Calculated properties

monoclinic Mg$_{4}$CdHgS$_{6}$ (magnesium cadmium mercury sulfide) (No. 10) was studied in HSE, where its mean distance between the mercury site and the 6 closest atoms equals 2.729 Å.
monoclinic Mg$_{2}$HgSe$_{3}$ (magnesium mercury selenide) (No. 12) was studied in r²SCAN, where its mean distance between the mercury site and the 6 closest atoms equals 2.840 Å.
Within GGA-PBEsol, Sn2Hg2SeTe3 (C2/m) is found to have a mean distance between the mercury site and the 6 closest atoms of 3.023 Å.